First-principles data

the reaction TiF* + H* → Ti* + HF* on Si-terminated C54-TiSi2(111) was studied in RPBE//rev-vdW-DF2 (remark: this method puts whole depositions too far uphill), where its surface reaction energy ΔE, each adsorbate in its own cell equals 2.07 eV.
Within hybrid DFT (HSE06), a Si vacancy near the SiO2/4H-SiC interface, with SiO2 on both polar faces (site bound to 4 C in 4H-SiC, 6.4 Å from interface 2, where its (000-1) carbon face meets SiO2) (remark: one site in one model; the defect moves or rebonds away from this site) is found to have a spin-only total magnetic moment of the supercell, charge state +2 of 0.00 μ_B and a shortest distance between C atoms on opposite sides of the vacancy, charge state +2 of 1.50 Å.
Within DFT (r2SCAN), W on Ta's site in amorphous Ta36Si14N50 (mean over sites) (remark: not checked against measurements; a learned potential made the glass; only 1 site gave a value) is found to have a formation energy of the substitutional atom, bulk W and Ta references of 1.08 eV.
Within DFT (r2SCAN), Al substituting for Pd in amorphous Pd80Si20 (averaged over the different sites) (remark: not checked against measurements; a learned potential made the glass; some hops differ from the host atom's; sites were chosen for an easy hop of the host's atom) is found to have a vacancy binding energy, E_b, with a neighbouring Pd vacancy (positive if attractive) of -0.08 eV.
The reaction N-H* + HfCp(NMe2)3 → N-Hf(C5H5)(NMe2)2* + HNMe2 (HfCp(NMe2)3 = (cyclopentadienyl)tris(dimethylamido)hafnium) at a full inhibitor layer of acetylacetone (enol) (bound by Hacac + NH2* → C5H7O2* + NH3; 3.4 per nm²), less one molecule per cell, on amorphous Si3N4 with surface densities of 4.3 NH2 and 4.3 NH per nm² (cell footprint 1.16 nm², gas pressure set to 10 Pa) was studied in transition-state theory on optB88-vdW//r2SCAN+rVV10 (remark: not checked against measurements; from a constrained structure, not a true saddle; its edge-sharing tetrahedra may be unusually reactive; one patch of a glass that a learned potential made; the slab has a lower form; with estimated vibrations), where its Arrhenius activation energy of the reaction from the adsorbed state at 250 °C equals 2.18 eV, its lg(k/s⁻¹) for the reaction starting from the adsorbed state, 250 °C equals -10.0 and its log10 of the reactive uptake coefficient at 250 °C equals -19.0.
The reaction Ti-O + H2O → Ti-OH + H-O of one molecule with one Ti-O bond in amorphous phase of TiO2 (product structure, from one representative bond of length 2.02 Å between the attacked Ti (bound to 6 O) and the departing O (bound to 3 Ti, at 101° and 138° to the bond)) was studied in r2SCAN+rVV10 (remark: a learned potential made the glass; other bonds change too; the attacked bond doesn't fully break), where its distance between the attacked Ti and the leaving O equals 2.27 Å, its interatomic distance from the attacked Ti center to the O of the reacting molecule equals 2.17 Å, its distance between the attacking molecule's oxygen and the transferring hydrogen equals 3.30 Å and its separation between the departing oxygen and the hydrogen being transferred equals 0.99 Å.
the second transition state (TS2) in the mechanism by which H3PO4 cleaves the Zr–O bond of Zr(OH)3-OZr(OH)3 (a cluster representing ZrO2) in water (3 further explicit waters, etchant at 1 mol/L, a path on which the metal first binds the new group; at this point: Zr-O forms) was studied in B3LYP-D4/C-PCM, where its Zr–O_LG distance (LG: leaving group) equals 2.000 Å, its magnitude of the unstable-mode frequency equals 445 1/cm, its zirconium–oxygen separation along the forming bond equals 2.893 Å and its angle of the bond being formed to the leaving-group bond equals 80 °.
Within PBEsol on rescaled r2SCAN geometries, C bound to the Si vacancy in RuSi [Pm-3m] (C coordination: 1 Si + 4 Ru, incl. E_f(V_Si) vs. elemental Si, C source: CH4, H2 released) (remark: not checked against measurements) is found to have a solution energy without ZPE correction of 4.65 eV and a ZPE-corrected solution energy (ZPE from r2SCAN) of 4.11 eV.